DFT results

r²SCAN+rVV10 predicts that triclinic Ru2 Se4 Sn1 [P1] has an E$_{f}$ of -0.42 eV/atom. r2SCAN predicts that orthorhombic Nb2 O5 Si1 [Fdd2] has an E$_{f}$ of -2.53 eV/atom. r2SCAN gives orthorhombic Be1 Sc2 Si3 [Fmmm] an E$_{f}$ of -0.59 eV/atom. r2SCAN gives monoclinic Au2 O3 Ru1 [Pm] an E$_{f}$ of -0.59 eV/atom. r2SCAN gives cubic Mg3 Pd2 Ti1 [Fd$\bar{3}$m] an E$_{f}$ of -0.49 eV/atom. r2SCAN gives Ba2PF [Pnma] an E$_{f}$ of -2.34 eV/atom. r2SCAN predicts that orthorhombic Hf1 Mn1 Sn2 [Cmmm] has an E$_{f}$ of -0.06 eV/atom. r2SCAN gives tetragonal Ge2 Ru2 Sc1 [I4/mmm] an E$_{f}$ of -0.54 eV/atom. r2SCAN gives tetragonal Mn2 Sb2 Ta1 V1 [P$\bar{4}$m2] an E$_{f}$ of -0.10 eV/atom. r²SCAN+U predicts that monoclinic Ga3 La1 O6 [P2$_{1}$/c] (without spin polarization) has an E$_{f}$ of -2.55 eV/atom. r²SCAN+U predicts that tetragonal Cr1 O6 Os1 Sr2 [I4/m] has an E$_{f}$ of -2.48 eV/atom. r²SCAN+rVV10 gives trigonal Hf1 S5 Zn3 [P3m1] an E$_{f}$ of -1.09 eV/atom.